Simulation summary

compound & system & method & density of states within about 0.2 eV of the Fermi level [states/eV per atom] \\
\hline
AgAlCu & (100) film, thickness ≈ 8 Å, Ir substituted for the outermost Ag & r²SCAN & 0.375 \\